CaZn3O4 (#121)
functional: r²SCAN
electron effective mass: 0.28 m_0

AlB5N6 (#38), at 3 GPa
functional: GFN1-xTB (tight binding)
electron effective mass: 0.75 m_0

Mg4SnSiO8 (#156)
functional: r²SCAN
electron effective mass: 0.45 m_0

ScGe2SbTe5 (P3m1), +2.4% biaxial strain in the (0001) plane, other dimensions held
functional: LDA
electron effective mass: 0.25 m_0

HfZrO4 (#7), +2.4% uniaxial strain along [010], other dimensions held
functional: PBE
remark: doubtful
electron effective mass: 1.99 m_0

Zr3Ge3N8 (#5), +1% biaxial strain in the (100) plane, other dimensions held
functional: r²SCAN
electron effective mass: 0.76 m_0

Pb2SnTiO6 (#25), +1.6% biaxial strain in the (001) plane, other dimensions held
functional: PBE
electron effective mass: 0.83 m_0

Ba3PBi (P-6m2)
functional: PBE+D3(BJ)
remark: doubtful: the gap is so narrow that the bands may be inverted
electron effective mass: 0.19 m_0

BaCaPt3O8 (#160)
functional: LDA
electron effective mass: 1.91 m_0

CdZnSSe (#156), -0.75% biaxial strain in the (0001) plane
functional: PBEsol
electron effective mass: 0.10 m_0

MgGeO2 (#99), at 1.5 GPa
functional: GLLB-SC
electron effective mass: 0.53 m_0

Cs2SnPbCl3Br3 (#6), at 1.5 GPa
functional: PBE
electron effective mass: 0.20 m_0

HfGeO4 (#115)
functional: PBEsol
electron effective mass: 0.25 m_0

SnGe2O6 (C2), +1% biaxial strain in the (010) plane
functional: PBEsol
electron effective mass: 0.38 m_0

RuIn3 (P42/mnm), +3.6% biaxial strain in the (001) plane, other dimensions held
functional: PBEsol
remark: doubtful: the gap is so narrow that the bands may be inverted
electron effective mass: 1.60 m_0

Sn2SSe3, 2D sheet
functional: RPBE
remark: doubtful
electron effective mass: 0.36 m_0